We ran SevenNet-0 (machine-learned potential) on a neutral Mg-on-Cd antisite in Mg2CdZnTe4 (Cm) (32-atom cell, from the pure elements) and found that its formation energy is -0.83 eV.
When a neutral Ge vacancy in Ti6GeSi2 (P31m) (54-atom cell, from the pure elements) is calculated with SevenNet-0 (machine-learned potential), the formation energy is 2.15 eV.
We ran PET-OMAD-S (machine-learned potential) on a neutral La interstitial in LaAuSi (#194) (24-atom supercell, elemental reference states) and found that its formation energy is 1.22 eV.
We ran PBEsol on a neutral Zr vacancy (next to 1 C and 2 O) in Zr4CO (Pnc2) (24-atom cell, from the pure elements) and found that its formation energy is 3.27 eV.
We ran HSE06 on a neutral Ag vacancy in MgAgCl3 (#148) (40-atom supercell, elemental reference states) (remark: doubtful: it includes the strain energy of another functional's geometry) and found that its formation energy is 1.80 eV.
We ran WC on a neutral Sb vacancy (site 3 of 4) in KGaSb4 (#62) (48-atom supercell, elemental reference states) (remark: doubtful: it includes the strain energy of another functional's geometry) and found that its formation energy is 1.40 eV.
When a neutral P vacancy (site 2 of 4) in TaNb5P6 (#5) (36-atom supercell, elemental reference states) is calculated with PET-OMAD-S (machine-learned potential), the formation energy is 4.21 eV.
When a neutral C vacancy (site 3 of 5) in Si8C7Ge (#25) (32-atom supercell, elemental reference states) is calculated with SCAN+rVV10 (remark: doubtful: it includes the strain energy of another functional's geometry), the formation energy is 2.35 eV.
When a neutral Cu-on-Rh antisite (next to 4 Al and 4 Cu) in Rh5CuAl4 (P4/mmm) (40-atom cell, from the pure elements) is calculated with MACE-MPA-0 (machine-learned potential), the formation energy is 0.76 eV.
When a neutral Ag vacancy in AgCu2I4 (#82) (35-atom supercell, elemental reference states) is calculated with HSE06 (remark: doubtful: it includes the strain energy of another functional's geometry), the formation energy is 1.52 eV.
We ran r2SCAN on neutral N at an interstitial site in FeRh4 (#139) (25-atom cell, Rh-rich growth conditions) (remark: not the ground state) and found that its formation energy is 0.79 eV.
When neutral Sb on the In site (site 5 of 6) in In6P4AsSb (#156) (36-atom supercell, elemental reference states) is calculated with rev-vdW-DF2 (remark: doubtful: it includes the strain energy of another functional's geometry), the formation energy is 1.73 eV.